Calculated properties

| crystal | system | functional | remark | core-level Mo 3d5/2 binding energy (from the Fermi level, calibrated to one measured line) [eV] | core-level Mo 3d5/2 binding-energy shift (relative to the substrate's own line) [eV] |
|---|---|---|---|---|---|
| 0.5 ML O(3-fold hollow)/Mo(110)-(2×1) | surface Mo atom (bonded to 2 O and 10 Mo, and to C of the adsorbate; 1.1 Å below the adsorbate-free surface's top heavy atom) beside intact adsorbed HfCp2Me2, coverage 0.89 per nm² | RPBE ΔSCF on r²SCAN+rVV10 geometries | its lab check passed, but had no case like this; at best metastable, as a reacted form is lower | 228.30 | 0.40 |